First-principles data

Task: estimate the r2SCAN+rVV10 result for Sb1 Te5 Y5 (space group C2/m).
Answer: band centre from the Fermi level (filled shells, Te 5s) -12.20 eV, electrons per atom (filled shells, Te 5p) 4.6 and band centre from the Fermi level (filled shells, Te 5p) -3.81 eV